DFT-PBEsol run on ZrTi₂C₃ (I4/mmm) finished: N(E) within ~0.2 eV of E_F = 0.142 states/eV per atom, ħω_p (directional average) = 2.834 eV, ħω_p,c = 2.952 eV, (ρλ)_avg over directions = 33.25 10⁻¹⁶ Ω m², in-plane ρλ product = 34.10 10⁻¹⁶ Ω m², ρ × λ parallel to the c axis = 31.66 10⁻¹⁶ Ω m²
DFT-PBEsol run on AuLi₂Ge (F4̄3m) finished: N(E) within ~0.2 eV of E_F = 0.255 states/eV per atom, mean Fermi velocity ⟨v_F⟩ = 9.859 10⁵ m/s, G_Hill = 35.79 GPa, Hill-averaged Young's modulus = 92.12 GPa, single-crystal elastic constant C11 = 90.26 GPa, single-crystal elastic constant C12 = 62.85 GPa
PET-OMAD-S (machine-learned potential) run on BiNiSe (P2₁3) finished: polycrystalline longitudinal elastic wave velocity v_l = 3.913 km s⁻¹, polycrystalline shear wave velocity = 2.079 km s⁻¹, θ_D from the mean sound velocity = 257.6 K
DFT-PBEsol run on SiC (P3m1), P = 2.5 GPa finished: cell parameter a = 3.069 angstrom, c = 12.55 angstrom, ρ_calc = 3.251 g/cm³, average nearest-neighbor distance ⟨d_NN⟩ = 1.879 angstrom, distance from silicon to the closest atom in its first coordination shell = 1.878 angstrom, longest Si–X distance (X = first-shell neighbor) = 1.887 angstrom [measured: SiC (hexagonal, P63mc) at ambient pressure: density = 3.2 g/cm³ (300 K)]